First-principles data

rev-vdW-DF2 gives the band of the antisymmetric Si-N stretch of N bonded to two C and Si (mixed with the symmetric N-C stretch of CH3 bonded to N; one mode per cell) at the reacting site after the step N-H* + SiMe2(NMe2)2 → N-SiMe(NMe2)2* + CH4 on (0001) surface of β-Si3N4 bearing 6.0 NH2 and 6.0 NH per square nanometer (1.5 nm² cell) (remark: not checked against measurements; the product may have lower forms) an IR intensity per cell with the field normal to the surface of 0.4 km/mol.
rev-vdW-DF2 predicts that the band of the O-H stretch of hydrogen-bonded OH bonded to Ga and In (one mode per cell) at the reacting site after the step O-ZrCl3* + H2O → O-ZrCl2(OH)* + HCl (earlier: ZrCl4 binds at O-H and loses Cl as HCl) on amorphous InGaZnO4 surface with 6.9 OH groups per nm² (1.2 nm² cell) (remark: such values missed their lab check in r2SCAN+rVV10; one small patch, and a learned potential made the glass; other bonds also changed, which the equation doesn't show; the product may have lower forms) has an ω_harm of 3153 cm^-1.